[DFT (r2SCAN)] As5 Sc6 Se1(01-18) surface (R3m, #160) (remark: on the ScAs side of (01−18), N next to Sc, H to As): final-state energy for NH3 dissociation onto adjacent sites (r2SCAN) = -1.82 eV
[DFT (r2SCAN)] Al12 Ba3 Se20(010) surface (Pmn21, #31) (remark: on (010), nearest to Al): final-state energy for NH3 dissociation onto adjacent sites (r2SCAN) = -2.17 eV
[DFT (r2SCAN)] Al2 As3 Ga1 Ge1 Si1(11-20) surface (R3m, #160) (remark: on (11−20), N next to Si, H to Ge): final-state energy for NH3 dissociation onto adjacent sites (r2SCAN) = -1.94 eV
[DFT (r2SCAN)] antiperovskite Sr3PbO(211) surface (remark: on (211), N next to Sr, H to O): final-state energy for NH3 dissociation onto adjacent sites (r2SCAN) = -0.14 eV
[DFT (r2SCAN)] N1 Sc2 Se1(10-14) surface (R-3m, #166) (remark: on (10−14), N next to Sc, H to N): final-state energy for NH3 dissociation onto adjacent sites (r2SCAN) = -0.81 eV
[DFT (r2SCAN)] Sc2CSe (P63/mmc), (10-12) surface (remark: on (10−12), N next to Sc, H to C): final-state energy for NH3 dissociation onto adjacent sites (r2SCAN) = -2.68 eV
[DFT (r2SCAN)] C3 N7 Sr1 Y1 Zr8(113) surface (P2/m, #10) (remark: on (113), N next to Sr and Y, H to N): final-state energy for NH3 dissociation onto adjacent sites (r2SCAN) = -1.48 eV
[DFT (r2SCAN)] ScSn3 (Cmcm), (100) surface (remark: on the ScSn2 side of (100), N next to Sc, H to Sc and Sn): final-state energy for NH3 dissociation onto adjacent sites (r2SCAN) = -2.14 eV
[DFT (r2SCAN)] Co26 Cu2 Fe14 Ga16 Ge1 Ni4 Ti1(001) surface (Pm, #6) (remark: on the TiNi2Cu2Ga2Ge side of (001), N next to Cu and Ti, H to Ni and Ti): final-state energy for NH3 dissociation onto adjacent sites (r2SCAN) = -1.24 eV
[DFT (r2SCAN)] La3 N4 Th1(100) surface (Pm-3m, #221) (remark: on the LaThN2 side of (100), N next to La and Th, H to N): final-state energy for NH3 dissociation onto adjacent sites (r2SCAN) = -1.10 eV
[DFT (r2SCAN)] D022 HfGa3(112) surface (remark: on (112), next to Ga and Hf): final-state energy for NH3 dissociation onto adjacent sites (r2SCAN) = -0.86 eV
[DFT (r2SCAN)] tetragonal europium titanate(100) surface (remark: on (100), N next to Ti, H to O): final-state energy for NH3 dissociation onto adjacent sites (r2SCAN) = -0.61 eV